At the harmonic transition-state theory on r2SCAN+rVV10//rev-vdW-DF2 level, the reaction Ti(CH3CH(CH2)CH3)F3* → TiF3* + CH3CH(CH2)CH3* on Al-terminated Al3Ti(110) (remark: the same calculation in rev-vdW-DF2 missed its lab check on barriers; the saddle has no imaginary mode on a rigid slab; the program warned about an electronic state) shows a log10(k<sub>1</sub>/s⁻¹), forward step, T = 200 °C of 4.3, a log10(k<sub>1</sub>/s⁻¹), forward step, T = 300 °C of 5.9 and a log10(k<sub>1</sub>/s⁻¹), forward step, T = 400 °C of 7.0.

At the harmonic transition-state theory on r2SCAN+rVV10//rev-vdW-DF2 level, the reaction Al(Me-amd)(C2H5)2* → Al(Me-amd)(C2H5)* + C2H5* on Al/Co-terminated CoAl(110) (Me-amd: N,N'-dimethylacetamidinate) (remark: the same calculation in rev-vdW-DF2 missed its lab check on barriers; the slab's lower magnetic state isn't used) shows a log10(k<sub>1</sub>/s⁻¹), forward step, T = 200 °C of 10.3, a log10(k<sub>1</sub>/s⁻¹), forward step, T = 300 °C of 10.6, a log10(k<sub>1</sub>/s⁻¹), forward step, T = 400 °C of 10.7, a log₁₀(k_−1/s⁻¹), reverse step, per site with θ = 1 for each reacting adsorbate, T = 300 °C of 4.1 and a log10 of the reactive sticking probability at 300 °C of 0.0.